Calculations on Pb<sub>2</sub>Zr<sub>3</sub>O<sub>8</sub> [C2/m] with PBEsol yield an electron effective mass of 1.28 m_e.
Calculations on PbTiGeO<sub>5</sub> [C2/c] (fixed CaTiGeO<sub>5</sub> cell) with r2SCAN yield a theoretical smallest direct gap of 2.025 eV.
With AM05, we obtain for TiAu2 [I4/mmm] (+1.5% biaxial strain in the (110) plane) a theoretical band gap of 0.0 eV.
With MACE-MPA-0 (machine-learned potential), we obtain for ZnPb<sub>3</sub>O<sub>4</sub> [Amm2] a lowest optical phonon at the zone centre (negative if imaginary) of -84.35 cm⁻¹.